Simulation summary

Calculations on HNaSe (Ama2, no. 40) with HSE06+D3(BJ) yield a median energy of the optical transitions of 7.676 eV. With rev-vdW-DF2, we obtain for Cl2HgO2Pb2 (C2/m, no. 12) a median energy of the optical transitions of 5.876 eV. Calculations on Au2BaS3SeSi (P1, no. 1) with r2SCAN0 yield a median energy of the optical transitions of 7.423 eV. With r2SCAN meta-GGA, we obtain for MgTe (F-43m, no. 216) (-4.5% [111] uniaxial strain) a median energy of the optical transitions of 5.564 eV, an energy relative to the unstrained cell of 10.46 meV/atom and a uniaxial stress, positive in tension of -2.135 GPa. With vdW-DF-cx, we obtain for rhombohedral Ba2BiO6Ta (under 6 GPa pressure) a median energy of the optical transitions of 6.628 eV. Calculations on O2PbS2SrZn2 (P3m1, no. 156) (+1.2% [11-20] uniaxial strain) with rev-vdW-DF2 yield a median energy of the optical transitions of 5.422 eV, an energy relative to the unstrained cell of 0.630 meV/atom and a uniaxial stress, positive in tension of 0.926 GPa. Calculations on BaSrBi2O6 (Cm) with r2SCAN meta-GGA (remark: doubtful: two programs disagree under PBEsol) yield a median energy of the optical transitions of 3.397 eV. Calculations on CS2 (Cmce, no. 64) (-2.4% biaxial strain parallel to (001)) with HLE16 yield a median energy of the optical transitions of 4.304 eV. Calculations on C3Ge2 (C2/m, no. 12) with DFT (PBEsol) yield a median energy of the optical transitions of 5.084 eV. Calculations on post-perovskite GeMgO3 (Cmcm, no. 63) (+2% biaxial (100) strain at constant perpendicular cell length) with r2SCAN meta-GGA yield a median energy of the optical transitions of 11.11 eV, an energy relative to the unstrained cell of 9.781 meV/atom and a mean in-plane stress, positive in tension of 8.781 GPa. Calculations on S (Cmcm, no. 63) with HLE17 yield a median energy of the optical transitions of 3.525 eV. With DFT (PBEsol), we obtain for CdHg3S7Zn3 (R3m, no. 160) a median energy of the optical transitions of 4.506 eV. With DFT (PBEsol), we obtain for Cd4Hf3O12Sn (P-1, no. 2) (+1.5% [001] uniaxial strain) a median energy of the optical transitions of 7.325 eV, an energy relative to the unstrained cell of 1.941 meV/atom and a uniaxial stress, positive in tension of 3.619 GPa. Calculations on Hg2Mg2S3Te (Cm, no. 8) with DFT (PBEsol) yield a median energy of the optical transitions of 3.773 eV. With DFT (PBEsol), we obtain for CsF6KS (P312, no. 149) (using the CsKSeF6 cell parameters) a median energy of the optical transitions of 8.245 eV. Calculations on Ba2Sc2O5 (C2/m) with DFT (PBEsol) yield a median energy of the optical transitions of 7.842 eV. Calculations on C2KO6Tl (R-3, no. 148) with DFT (PBEsol) yield a median energy of the optical transitions of 7.252 eV. With G0W0+BSE, we obtain for Br2Ga (C2/m, no. 12) (under 1.5 GPa pressure) a median energy of the optical transitions of 7.564 eV. With r2SCAN+D3(BJ), we obtain for Xe (Fm-3m, no. 225) a median energy of the optical transitions of 10.77 eV and an energy relative to the bcc structure of -7.91 meV/atom. With DFT (PBEsol), we obtain for HgTe2Zn (P3m1, no. 156) (remark: doubtful: so small a gap may close between the k-points) a median energy of the optical transitions of 3.156 eV. Calculations on Ga6InP4Sb3 (Cm, no. 8) (+1.5% [010] uniaxial strain) with r2SCAN+D4 yield a median energy of the optical transitions of 3.791 eV. With r2SCAN meta-GGA, we obtain for AgBGeO4 (I-4, no. 82) a median energy of the optical transitions of 10.78 eV. With SCAN, we obtain for BiO4Sb (Cmmm, no. 65) a median energy of the optical transitions of 6.280 eV. With r2SCAN meta-GGA, we obtain for BaO3Zr (I4/mcm, no. 140) ([100]–[001] shear strain: +2.25%) a median energy of the optical transitions of 8.866 eV, an energy relative to the unstrained cell of 2.059 meV/atom and a shear stress of 2.005 GPa. Calculations on reidite (O4SiZr) with DFT (PBEsol) yield a median energy of the optical transitions of 9.092 eV. Calculations on C2CaO6Pb (R-3, no. 148) with r2SCAN meta-GGA yield a median energy of the optical transitions of 8.291 eV. Calculations on Ir8S7Te5 (P1, no. 1) (+2.4% biaxial strain parallel to (001)) with M11-L yield a median energy of the optical transitions of 3.502 eV. With G0W0+BSE, we obtain for Kr (Fm-3m, no. 225) a median energy of the optical transitions of 13.47 eV. Calculations on Bi2O6Se (Cmce, no. 64) (using the Bi2TeO6 cell parameters) with r2SCAN meta-GGA yield a median energy of the optical transitions of 6.000 eV. Calculations on H2Ca2O3 (P-3m1) with r2SCAN+rVV10 yield a median energy of the optical transitions of 10.44 eV. With TPSS, we obtain for As4HgMg4Zn (P3m1, no. 156) (-1.5% [0001] uniaxial strain) a median energy of the optical transitions of 2.939 eV, an energy relative to the unstrained cell of 1.575 meV/atom and a uniaxial stress, positive in tension of -1.279 GPa. With r2SCAN+D3(BJ), we obtain for CdI2-type S2Si a median energy of the optical transitions of 6.904 eV and an energy relative to the I4/mcm structure of 82.65 meV/atom.